First-principles data

[DFT (r2SCAN)] Ca3LaIn4 (space group #166): magnetic moment per atom = 0.00 μB per atom
[r²SCANh] KHoO2 (space group #166) (remark: 4f moments left out): magnetic moment per atom = 0.00 μB per atom
[Meep, on r²SCAN] Th6Sn2As (space group #189): extinction ratio of the wire grid at 365 nm = 25.0 dB, wire-grid polarizer transmittance at 365 nm = 65 %
[r²SCAN, with independent particles] Th5Ge4S (space group #87): 365 nm k value of the film = 2.25, optical constant n of the film at a wavelength of 365 nm = 2.71
[DFT (r2SCAN)] Sr2CaLa2Zr3O12 (1-12) surface (space group #1): surface energy = 1.20 J/m2
[r²SCAN+rVV10] Ag2HgSiTe4 (space group #82): shear modulus μ = 14 GPa, E = 38 GPa
[DFT (r2SCAN)] BiMgO3 (space group R3): magnetic moment per atom = 0.00 μB per atom
[DFT (r2SCAN)] Y5Ga2O2 (space group #74): calculated band gap Eg = 0.00 eV
[DFT (r2SCAN)] Sc4Sb3S (space group #65): volume per atom = 23.5 Å3/atom
[DFT (r2SCAN)] D019 Sc3In: width of the photon-energy range with indefinite permittivity = 0.00 eV, CIE 1976 a,b chroma = 7, CIE 1976 lightness (L*) = 74.9, CIE a* = 2, b* value = 7, plasma energy (minimum over polarisation directions) = 2.29 eV
[AMSET without the carriers' screening of phonons (r²SCAN's bands fitted to HSE06's, with spin-orbit coupling)] Cu2InBSe4 (space group #82): μh (AMSET, 600 K) = 22 cm² V⁻¹ s⁻¹, AMSET-calculated p-type power factor maximized over carrier concentration at 600 K = 21.0 μW/(cm K²), Seebeck coefficient calculated with AMSET at 600 K and a hole concentration of 10¹⁹ cm⁻³ = 451 uV/K, p-type zT_max at 600 K for an assumed κ_lat = 0.75, AMSET-calculated p-type mobility at 600 K along the axis with the second-highest mobility = 19 cm² V⁻¹ s⁻¹, polar optical phonon scattering rate of holes in the pure crystal at 600 K = 86.3 per ps
[DFT (r2SCAN)] wurtzite GaP: incompressibility = 87 GPa; vs experiment: GaP (zincblende, F-43m): bulk modulus = 88 GPa
[r²SCAN+rVV10] ZnAlON (space group #29): volume per atom = 10.9 Å3/atom
[DFT (r2SCAN)] ZrGe2O6 (space group #60): density ρ = 6.15 g/cm³, energy relative to competing phases = 30 meV/atom, atomisation energy per atom = 5.80 eV/atom
[DFT (r2SCAN)] Ta2Co6B (space group Fm-3m): E_f = -0.16 eV/atom
[HSE06, on the structure from r²SCAN+U, of the electrons alone, at long wavelengths] Mn5V4O12 (space group C2/c): index of refraction (n) = 2.270, birefringence δ = 0.176